With rev-vdW-DF2, we obtain for the band of the twist of SiH2 bonded to two O (mixed with the symmetric Si-O stretch of O bonded to two Si; motion of the slab's own bonds; one mode per cell) at the reacting site after the step O-H* + O-SiH3* → (O)2SiH2* + H2 (earlier: SiH3(NiPr2) binds at O-H and loses NiPr2 as HNiPr2) on a-SiO2 with 4.1 surface OH sites per nm² (in-plane cell area of 1.5 nm²) (remark: such values missed their lab check in r2SCAN+rVV10; one small patch, and a learned potential made the glass; the product may have lower forms; less sure, as it couples to atoms that were held) a band position (harmonic approximation) of 703 cm^-1.

With r2SCAN+rVV10, we obtain for the band of the rock of SiH3 bonded to Si (mixed with the motion of the slab's own bonds; 2 modes per cell) at the reacting site after the step SiH3Cl(g) → SiH3* + Cl* (at two bonded surface atoms (bare Si and bare Si)) on otherwise H-covered Si(110) (1.3 nm² cell) (remark: the product may have lower forms) an intensity-weighted mean harmonic frequency of 534 cm^-1.